Cu1 Mg3 Zn2 (Cmmm, no. 65) was studied in r2SCAN meta-GGA, where its electronic DOS in a window of about ±0.2 eV centered on the Fermi energy equals 0.273 states/eV per atom.

Ta3 W1 (Cmmm, no. 65) was studied in r2SCAN meta-GGA, where its electronic DOS in a window of about ±0.2 eV centered on the Fermi energy equals 1.003 states/eV per atom, its average Fermi velocity equals 5.175 10⁵ m/s, its polarization-averaged intraband plasma energy equals 7.440 eV and its orientationally averaged ρλ figure of merit equals 5.963 10⁻¹⁶ Ω m².

Within DFT-LDA, Ni2 Ta1 (Immm, no. 71) is found to have an electronic DOS in a window of about ±0.2 eV centered on the Fermi energy of 0.442 states/eV per atom and an average Fermi velocity of 4.164 10⁵ m/s.

HfScZnGa (F-43m) was studied in r2SCAN+SOC, where its electronic DOS in a window of about ±0.2 eV centered on the Fermi energy equals 0.427 states/eV per atom and its average Fermi velocity equals 3.312 10⁵ m/s.

HfIn2Al (I-4m2) was studied in HISS, where its electronic DOS in a window of about ±0.2 eV centered on the Fermi energy equals 0.254 states/eV per atom and its average Fermi velocity equals 8.837 10⁵ m/s.

Within r2SCAN meta-GGA, Pt1 W1 Zr6 (I4/mmm, no. 139) (at 1.5 GPa) is found to have an electronic DOS in a window of about ±0.2 eV centered on the Fermi energy of 1.014 states/eV per atom.

In1 Mg1 N1 Sc2 (P4/mmm, no. 123) was studied in GGA-PBEsol, where its electronic DOS in a window of about ±0.2 eV centered on the Fermi energy equals 0.227 states/eV per atom, its modulus of rigidity (Hill average) equals 79.67 GPa, its VRH Young's modulus equals 189.9 GPa, its C11 equals 217.2 GPa, its C12 equals 54.68 GPa and its C13 equals 59.04 GPa.

Pd3 W1 (P6_3/mmc, no. 194) was studied in r2SCAN meta-GGA, where its electronic DOS in a window of about ±0.2 eV centered on the Fermi energy equals 0.724 states/eV per atom.

Ni3 Y1 Zn2 (P6/mmm, no. 191) (with the lattice vectors of YNi3Cu2) was studied in HSE06 hybrid DFT, where its electronic DOS in a window of about ±0.2 eV centered on the Fermi energy equals 0.406 states/eV per atom and its maximum local spin moment equals 0.021 μ_B.

Ge1 Si2 Ti2 (Immm, no. 71) (with the lattice vectors of Ti2PtSi2) was studied in TM, where its electronic DOS in a window of about ±0.2 eV centered on the Fermi energy equals 0.674 states/eV per atom.

Within HSE06 hybrid DFT, Cu4 Ga1 Y1 (Cmmm, no. 65) is found to have an electronic DOS in a window of about ±0.2 eV centered on the Fermi energy of 0.387 states/eV per atom.

Within vdW-DF-C09, In1 V3 (Pm-3n, no. 223) is found to have an electronic DOS in a window of about ±0.2 eV centered on the Fermi energy of 1.936 states/eV per atom.

Al1 Ta5 (Cmmm, no. 65) was studied in SCAN, where its electronic DOS in a window of about ±0.2 eV centered on the Fermi energy equals 0.900 states/eV per atom.

Mo1 N1 Ti1 (P4/nmm, no. 129) (with the lattice vectors of HfMoN) was studied in r2SCAN meta-GGA, where its electronic DOS in a window of about ±0.2 eV centered on the Fermi energy equals 0.606 states/eV per atom.

As1 Ru1 Zn1 (P-62m, no. 189) was studied in N12-SX, where its electronic DOS in a window of about ±0.2 eV centered on the Fermi energy equals 0.235 states/eV per atom.

Ni1 Sb1 Zr2 (Amm2, no. 38) was studied in DFT-LDA, where its electronic DOS in a window of about ±0.2 eV centered on the Fermi energy equals 1.012 states/eV per atom and its average Fermi velocity equals 2.165 10⁵ m/s.

Within WC, In1 Mg1 Ni1 (I4mm, no. 107) (with the lattice vectors of MgPtIn) is found to have an electronic DOS in a window of about ±0.2 eV centered on the Fermi energy of 0.455 states/eV per atom and an average Fermi velocity of 6.093 10⁵ m/s.

Ir1 Pt2 Ti1 (P4/mmm, no. 123) was studied in rMS-RPBEl, where its electronic DOS in a window of about ±0.2 eV centered on the Fermi energy equals 0.538 states/eV per atom and its average Fermi velocity equals 4.220 10⁵ m/s.

La2Pd2Si (Immm) was studied in SG4 (remark: doubtful: the average over energy may be far from the value at the Fermi level itself, and can even change the other way), where its electronic DOS in a window of about ±0.2 eV centered on the Fermi energy equals 0.463 states/eV per atom.

Al1 Fe1 Mn1 W1 (F-43m, no. 216) ((001) in-plane biaxial strain of +1%) was studied in BEEF-vdW, where its electronic DOS in a window of about ±0.2 eV centered on the Fermi energy equals 0.219 states/eV per atom, its average Fermi velocity equals 2.093 10⁵ m/s, its strain energy per atom equals 3.536 meV/atom and its mean in-plane stress σ_∥ (positive = tensile) equals 4.562 GPa.

Au3 Nb1 Ta1 (Cmcm, no. 63) was studied in WC, where its electronic DOS in a window of about ±0.2 eV centered on the Fermi energy equals 0.664 states/eV per atom.

Within GGA-PBEsol, ordered W0.25Mo0.75N (P-3m1, no. 164) is found to have an electronic DOS in a window of about ±0.2 eV centered on the Fermi energy of 0.362 states/eV per atom, a modulus of rigidity (Hill average) of 231.1 GPa, a VRH Young's modulus of 579.0 GPa, a C11 of 659.5 GPa, a C12 of 234.2 GPa and a C13 of 229.8 GPa.

Within HSE06 hybrid DFT, Pt3 Zn1 (P4/mmm, no. 123) is found to have an electronic DOS in a window of about ±0.2 eV centered on the Fermi energy of 0.534 states/eV per atom and an average Fermi velocity of 6.864 10⁵ m/s.

Hf1 Ni5 (Cmmm, no. 65) was studied in GGA-PBEsol, where its electronic DOS in a window of about ±0.2 eV centered on the Fermi energy equals 1.021 states/eV per atom.

Within HSEsol+SOC, Hf1 N1 S1 Ti1 (P6_3mc, no. 186) is found to have an electronic DOS in a window of about ±0.2 eV centered on the Fermi energy of 0.333 states/eV per atom.

Within MGGAC, Ag3 Cu1 (I4/mmm, no. 139) is found to have an electronic DOS in a window of about ±0.2 eV centered on the Fermi energy of 0.271 states/eV per atom and an average Fermi velocity of 12.88 10⁵ m/s.

Within PBEsol+SOC, Ca2LaCu (P4mm) is found to have an electronic DOS in a window of about ±0.2 eV centered on the Fermi energy of 1.292 states/eV per atom.

As1 Fe1 O1 Si1 (P4mm, no. 99) was studied in AM05 (remark: not the ground state), where its electronic DOS in a window of about ±0.2 eV centered on the Fermi energy equals 0.904 states/eV per atom and its maximum local spin moment equals 3.235 μ_B.

Bi3 Ga1 In2 (Cm, no. 8) was studied in HSE12s+SOC, where its electronic DOS in a window of about ±0.2 eV centered on the Fermi energy equals 0.434 states/eV per atom.

Ir1 Mo2 Rh1 (Pmmm, no. 47) was studied in DFT-LDA (remark: doubtful), where its electronic DOS in a window of about ±0.2 eV centered on the Fermi energy equals 0.506 states/eV per atom.

Al3 As2 In1 N2 (Cm, no. 8) was studied in v2-sregTM, where its electronic DOS in a window of about ±0.2 eV centered on the Fermi energy equals 0.105 states/eV per atom.

Within GGA-PBEsol, C15 NbCr2 is found to have an electronic DOS in a window of about ±0.2 eV centered on the Fermi energy of 1.161 states/eV per atom.